Calculated properties

Task: estimate the r²SCAN result for nickel monoaluminide (NiAl) in Pm-3m (in shear on (001) along [100], other stresses relaxed) (remark: not checked against measurements; in r2SCAN an instability sets in before the peak).
Answer: engineering shear strain at the peak stress 22.3 %

Q: What does GGA-PBEsol give for boron phosphide (BP) in F-43m (in shear on (111) along [1-10], other stresses relaxed) (remark: not checked against measurements)?
A: The engineering shear strain at the peak stress is 35 %.

Q: What does RPBE give for tantalum disilicide (TaSi2) in P6222 (C40 structure, in shear on (11-20) along [0001], other stresses relaxed) (remark: not checked against measurements)?
A: The engineering shear strain at the peak stress is 19.2 %.

Task: estimate the r²SCAN result for beryllium oxide (BeO) in P63mc (wurtzite structure, in shear on (10-10) along [-12-10], other stresses relaxed) (remark: not checked against measurements).
Answer: engineering shear strain at the peak stress 31.5 %

Q: What does RPBE give for Ti2AlN in P63/mmc (MAX-phase structure, in shear on (0001) along [1-100], other stresses relaxed) (remark: not checked against measurements)?
A: The engineering shear strain at the peak stress is 12.7 %.

Q: What does RPBE give for dimolybdenum carbide (Mo2C) in Pbcn (ζ-Fe2N-type structure, axes a < c < b, in shear on (010) along [100], other stresses relaxed) (remark: not checked against measurements; in r2SCAN an instability sets in before the peak)?
A: The engineering shear strain at the peak stress is 24.5 %.

Q: What does r²SCAN give for cadmium selenide (CdSe) in P63mc (wurtzite structure, in shear on (0001) along [1-100], other stresses relaxed) (remark: not checked against measurements)?
A: The engineering shear strain at the peak stress is 28 %.

Task: estimate the RPBE result for an ordered substitutional alloy with Te occupying 1/16 of the Si sites in silicon (Si) in Fd-3m (neutral Si15Te cell of symmetry R3m, in shear on (111) along [11-2], other stresses relaxed) (remark: not checked against measurements; another distortion may set in much earlier; the structure may change to another form before the highest stress; the cell distorts with no load, and only one orientation of that was followed; a metastable form, as the cell has a lower one with no load; earlier instabilities weren't tested).
Answer: engineering shear strain at the peak stress 39.4 % and change in the ideal shear strength from the pure host's -21.8 %

Q: What does RPBE give for TiAl in P4/mmm (L10 structure, in shear on (111) along [11-2], other stresses relaxed) (remark: not checked against measurements; in r2SCAN an instability sets in before the peak)?
A: The engineering shear strain at the peak stress is 21 %.

Task: estimate the RPBE result for silicon carbide (SiC) in F-43m (in shear on (001) along [110], other stresses relaxed) (remark: not checked against measurements).
Answer: engineering shear strain at the peak stress 26.7 %

Task: estimate the RPBE result for GaSb in F-43m (in shear on (110) along [1-10], other stresses relaxed) (remark: not checked against measurements).
Answer: engineering shear strain at the peak stress 28 %

Task: estimate the RPBE result for pentatitanium trisilicide (Ti5Si3) in P63/mcm (Mn5Si3-type structure, in shear on (01-10) along [0001], other stresses relaxed) (remark: not checked against measurements).
Answer: engineering shear strain at the peak stress 23.5 %

Task: estimate the GGA-PBEsol result for rhenium (Re) in P63/mmc (in shear on (0001) along [2-1-10], other stresses relaxed) (remark: not checked against measurements; in r2SCAN the structure is unstable, or nearly so, even before it's strained; earlier instabilities weren't tested).
Answer: engineering shear strain at the peak stress 14 %

Task: estimate the r²SCAN+rVV10 result for phosphorus (P) in Cmce (black-phosphorus-type structure, axes a < c < b, in shear on (010) along [101], other stresses relaxed) (remark: not checked against measurements).
Answer: engineering shear strain at the peak stress 14 %

Task: estimate the r²SCAN result for Be in P63/mmc (in shear on (0001) along [1-100], other stresses relaxed) (remark: not checked against measurements).
Answer: engineering shear strain at the peak stress 14 %

Q: What does r²SCAN give for iridium monosilicide (IrSi) in Pnma (MnP-type structure, axes b < a < c, in shear on (001) along [010], other stresses relaxed) (remark: not checked against measurements)?
A: The engineering shear strain at the peak stress is 13 %.